Computed values

We ran ωB97M-V/SMD//B3LYP-D4 on the intermediate in the aqueous cleavage of the Si-C bond of Si(OSiH3)(OH)2-CH3 (a cluster model of a low-k organosilicate) by OH⁻ with N(CH3)4⁺ (3 further explicit waters, etchant at 1 mol/L, its parts already together, associative path; at this point: adduct) and found that its WBI of the Si–C bond to the leaving group is 0.76, its intrinsic atomic orbital partial charge on the central silicon atom is 1.76 e and its net atomic charge of the leaving C from IAO population analysis is -0.92 e.
When the aqueous-phase TS2 for Si-C bond dissociation of the organosilicate low-k dielectric cluster Si(OH)3-CH3 by OH⁻ (6 further explicit waters, etchant at 1 mol/L, associative path; at this point: Si-C breaks and H transfer) is calculated with ωB97M-V/SMD//B3LYP-D4, the WBI of the Si–C bond to the leaving group is 0.20, the intrinsic atomic orbital partial charge on the central silicon atom is 1.87 e and the net atomic charge of the leaving C from IAO population analysis is -1.06 e.
When the second transition state in the aqueous oxidation of the Si-C bond of Si(OSiH3)2(OH)-CH3 (a cluster model of a low-k organosilicate) by HO2⁻ (3 further explicit waters, etchant at 1 mol/L, multistep oxidation; at this point: C-O forms, Si-C breaks, O-O breaks and H transfer) is calculated with ωB97M-V/SMD//B3LYP-D4 (remark: probably too high, as this functional overestimates saddles with a long O-O bond), the WBI of the Si–C bond to the leaving group is 0.46, the intrinsic atomic orbital partial charge on the central silicon atom is 1.81 e and the net atomic charge of the leaving C from IAO population analysis is -0.76 e.